crystal, case, theory, remark, overall reaction energy per atom removed [eV]
(111) CdF2 surface, "reaction Cd* + 2 F* + 2 C2H6(g) → Cd vacancy + Cd(C2H5)2(g) + 2 HF(g) at a top Cd atom (originally bonded to 7 F), periodic surface cell, 1.50 nm² in area", r2SCAN+rVV10, this method missed its lab check on which materials etch, 6.50